Compound, Symmetry, System, Method, Theoretical smallest direct gap [eV]
Ba2SrTi3O9, No. 65, (001) plane strained biaxially by +2%, r2SCAN meta-GGA, 2.281